First-principles data

formula & case & method & remark & log10 of the net rate per site in s⁻¹, ignoring competing reactions (150 °C) & log10 of the net rate per site in s⁻¹, ignoring competing reactions (250 °C) & log10 of the net rate per site in s⁻¹, ignoring competing reactions (350 °C) \\
\hline
pristine Cu(111) & reaction HfCp(NMe2)3 → Hf(C5H5)(NMe2)2* + NMe2* (HfCp(NMe2)3 = (cyclopentadienyl)tris(dimethylamido)hafnium) at a full inhibitor layer of pyridine (bound by pyridine → C5H4N* + ½ H2; 4.7 per nm²), 1.48 nm² cell, gas at 10 Pa & transition-state theory on r2SCAN+rVV10 & not checked against measurements; a surface atom is drawn up, over an unknown barrier; from a constrained structure, not a true saddle; the final products' energy is unknown; with estimated vibrations & -44.0 & -36.6 & -31.6 \\
pristine TiN(100) & reaction Ru(EtCp)2 → C14H17Ru* + H* (by C-H scission, on the surface's metal atoms; Ru(EtCp)2 = bis(ethylcyclopentadienyl)ruthenium) at a full inhibitor layer of hexamethyldisilazane (bound by SiMe3(NHSiMe3) → Si2C6H18N* + ½ H2; 1.7 per nm²), 1.78 nm² cell, gas at 10 Pa & transition-state theory on optB88-vdW//r2SCAN+rVV10 & not checked against measurements; assumes that the H is carried off; its electronic state is in doubt; with estimated vibrations & -14.4 & -11.8 & -10.0 \\